Computed values

ZrSSe, 2D form
functional: HSE06
remark: doubtful
ionization energy: 6.2 eV

WTaSi₄ (Cmmm), -2.25% uniaxial strain along [001], other dimensions held
functional: r2SCAN
remark: without LO-TO splitting
top optical phonon: 417 cm-1

Zr₂HfS₆ (P-3m1)
functional: PBEsol
density: 5.565 g/cm³
mean distance to the nearest neighbour: 2.531 Å
lattice constant a: 4.692 Å
lattice constant c: 8.661 Å
mean distance from the S site to its 4 nearest neighbours: 2.682 Å

cubic perovskite BiAlO₃ (Pm-3m)
functional: r2SCAN
energy of formation: -2.2 eV/atom

NiMgF₄ (Cmmm)
functional: PBEsol
elastic Debye temperature: 508.9 K

GeTiO₄ (P-3m1), P-3m1 order with 62% unlike pairs
functional: LDA+U
energy relative to the P-6m2 order: 14.48 meV/atom

InNiZr₂Li (Cmmm)
functional: PBE
density of states within about 0.2 eV of the Fermi level: 0.854 states/eV per atom
shear modulus (Hill average): 37.21 GPa
Young's modulus (Hill average): 96.02 GPa
Poisson's ratio (Hill average): 0.290
longitudinal speed of sound in a polycrystal: 4.401 km/s
transverse speed of sound in a polycrystal: 2.393 km/s

AlGaInP₃ (P3m1)
functional: PBEsol
theoretical smallest direct gap: 1.078 eV